Task: estimate the PBEsol result for Li4HF3 in Pm-3m (+0.75% shear strain between [110] and [001]).
Answer: calculated band gap 6.8 eV

Task: estimate the revM06 result for scandium(III) selenide (Sc2Se3) in Immm (+0.5% uniaxial strain along [010]).
Answer: calculated band gap 3.0 eV
As measured, unstrained Sc2Se3 (Fddd) has a band gap of 2.13 eV.

Q: What does HSEsol give for ordered HgSe0.75S0.25 in Amm2 (at 3 GPa)?
A: The calculated band gap is 0.2 eV.

Q: What does r²SCAN0 give for AcScF6 in R-3m (at 8 GPa)?
A: The calculated band gap is 10.3 eV.